{"compound": "dmitryivanovite (calcium monoaluminate)", "system": "(100) surface", "method": "the study of adsorption in HSE06 (starting from r2SCAN's structures)", "adsorption energy of F by HSE06 [eV]": -0.57}
{"compound": "zinc aluminate spinel(100) surface", "method": "the study of adsorption in HSE06 (starting from r2SCAN's structures)", "adsorption energy of F by HSE06 [eV]": 1.26}